First-principles data

GGA-PBEsol run on Al5PSb4 [No. 82], 3 GPa finished: bulk modulus = 72 GPa
PET-MAD-S 1.6+D3(BJ) (machine-learned potential) run on BaAt2 [No. 164] finished: bulk modulus = 9 GPa
PET-OMat-S (machine-learned potential) run on Ca3PbSe4 [No. 139] finished: bulk modulus = 49 GPa
PET-OMat-S (machine-learned potential) run on NiAg3Al3 [No. 160] finished: bulk modulus = 96 GPa
MACE-MPA-0 (machine-learned potential) run on Pb2CoPO6 [No. 225] finished: bulk modulus = 142 GPa
GGA-PBEsol run on Zr4P [No. 221] finished: bulk modulus = 113 GPa
SevenNet-0 (machine-learned potential) run on FeAlSn [No. 107], cell parameters taken from FeAlGe finished: bulk modulus = 317 GPa
MACE-MPA-0 (machine-learned potential) run on Pd2PtSn4 [No. 12] finished: bulk modulus = 76 GPa
GGA-PBEsol run on B2 RuAl [No. 221] finished: bulk modulus = 221 GPa [observed: bulk modulus 208 GPa]
SevenNet-l3i5 (machine-learned potential) run on BiGa2AlN4 [I-4] (remark: doubtful: the cell is unstable against strain in DFT) finished: bulk modulus = 150 GPa
MACE-MPA-0 (machine-learned potential) run on Ta5Ru [Cmmm] finished: bulk modulus = 244 GPa
MACE-MPA-0 (machine-learned potential) run on Ti2Cr2C3 [No. 160] finished: bulk modulus = 204 GPa
MACE-MPA-0 (machine-learned potential) run on Hf2TiNi4Ge4 [Immm] finished: bulk modulus = 160 GPa
HSE run on RuSn2 [No. 225] finished: bulk modulus = 124 GPa
SevenNet-0 (machine-learned potential) run on Cd2AlBiO6 [No. 146] finished: bulk modulus = 125 GPa
SevenNet-l3i5 (machine-learned potential) run on B4P3Sb [Amm2] finished: bulk modulus = 187 GPa
SevenNet-l3i5 (machine-learned potential) run on MgZn2Se3 [No. 119] finished: bulk modulus = 51 GPa
SevenNet-0 (machine-learned potential) run on TaRuCuPt [No. 47] (remark: doubtful: it relaxed to a cell whose proportions differ from the given one's by over 8%) finished: bulk modulus = 242 GPa
PET-OMat-S (machine-learned potential) run on HfTa2Fe3 [No. 123], cell parameters taken from NbTa2Fe3 finished: bulk modulus = 204 GPa
r²SCAN run on Mo6SnGa [No. 123] finished: bulk modulus = 228 GPa
MACE-MPA-0 (machine-learned potential) run on Al3LuSc2O9 [P3m1] finished: bulk modulus = 70 GPa
GFN1-xTB (tight binding) run on HfSi5N8 [No. 82] (remark: doubtful: the cell is unstable against strain in DFT) finished: bulk modulus = 189 GPa
r²SCAN run on MnPd2 [No. 63] (remark: not the ground state) finished: bulk modulus = 149 GPa
MACE-MPA-0 (machine-learned potential) run on La4PTe2O [No. 10] finished: bulk modulus = 64 GPa